{"formula": "trigonal O1 Sc2 Ti6", "sg": "P3̄m1", "xc": "MACE-MPA-0 (machine-learned potential)", "ΔE_f [eV atom⁻¹]": -0.58}
{"formula": "HgGa4Sb4Te", "sg": "R3m", "case": "+2% uniaxial strain along [11-20]", "xc": "HSE06 hybrid DFT", "calculated band gap [eV]": 0.38}
{"formula": "chalcopyrite silver aluminum sulfide", "case": "-2% uniaxial strain parallel to [001]", "xc": "DFT (PBEsol)", "remark": "without LO-TO splitting", "highest optical phonon frequency at Γ [cm⁻¹]": 437}
{"formula": "MgIn2GeN4", "sg": "I-42m", "xc": "r2SCAN meta-GGA", "C13 [GPa]": 126.8, "C33 [GPa]": 186.9, "C44 [GPa]": 107.1, "VRH Poisson's ratio": 0.297, "polycrystalline P-wave velocity [km s⁻¹]": 6.449, "polycrystalline transverse sound velocity [km s⁻¹]": 3.463}
{"formula": "Hf3NbCN3", "sg": "P3m1", "xc": "DFT (PBEsol)", "remark": "without LO-TO splitting", "highest optical phonon frequency at Γ [cm⁻¹]": 706}
{"formula": "cubic Al1 Au1 Ti1", "sg": "F4̄3m", "xc": "HSE06 hybrid DFT", "calculated band gap [eV]": 1.10}
{"formula": "orthorhombic H4 Pd1 Sr1", "sg": "Immm", "xc": "r2SCAN meta-GGA", "average ε_∞": 4.928, "mean long-wavelength refractive index": 2.220}
{"formula": "tetragonal Al1 Au1 Mo1", "sg": "I4mm", "case": "at the lattice parameters of NbAuAl", "xc": "DFT (PBEsol)", "DOS near E_F (about ±0.2 eV) [states/eV per atom]": 0.938, "average v_F [10⁵ m/s]": 2.951, "Drude ħω_p (rms average over x, y and z) [eV]": 4.159, "ħω_p,ab [eV]": 4.664, "c-axis Drude plasma frequency [eV]": 2.896, "ρ × λ (directional average) [10⁻¹⁶ Ω m²]": 10.63}